Simulation summary

According to r2SCAN+rVV10, S_N at the 180° (11-20) domain wall in wurtzite AlN (armchair-oriented inversion boundary, net defect charge +1 e, 107 Å² of interface per defect) has a distance from S to its nearest bonded neighbour at the lowest-energy domain-wall site of 2.21 angstrom, a S Bader charge at the energetically favored wall site of -1.74 e, a minimum S bond length in the lower-energy domain of 2.21 angstrom and a q_Bader(S) in the preferred domain of -1.74 e.